Computed values

amorphous In-Ga-Zn oxide (In:Ga:Zn = 4:2:3), 12 non-hydroxyl O atoms (those within 4 Å of the defect) at interstitial H (charge -1; as a hydroxyl; nearest metals In at 2.4 Å, In at 2.5 Å, Ga at 2.9 Å, Ga at 2.9 Å and In at 3.1 Å); r²SCAN (remark: not checked against measurements; a learned potential made the glass; it may ionize in a larger cell; metals trap two of the electrons, and in HSE06 such forms are almost never as stable as charge +1; includes a lasting rearrangement of the glass; without the cell's charged background, about 0.2 eV higher per unit of positive charge); mean initial-state O 1s binding-energy shift (relative to the same atoms without the defect) 0.13 eV
amorphous InGaZnO4 (a-InGaZnO4), Ga atom (with a share of the trapped electrons; neighbours O at 1.87, 1.88 and 1.98 Å; nearest metal Ga at 2.53 Å; 1.46 Å from the defect) at an O vacancy (charge 0; the missing O was bonded to 2 Ga and 1 Zn; nearest metals Ga at 1.4 Å, Ga at 1.5 Å, Zn at 2.8 Å, In at 2.9 Å and In at 3.4 Å); r²SCAN (remark: a learned potential made the glass; includes a lasting rearrangement of the glass); gain of s electrons in the atom's sphere (relative to the same atom without the defect) 0.07